compound; symmetry; theory; remark; ω_max(Γ) [1/cm]
MnLa₂Ba; R3m; MACE-MPA-0 (machine-learned potential); without LO-TO splitting; 107
ZnCd4SSe4; Imm2; PET-OMat-S (machine-learned potential); without LO-TO splitting; 254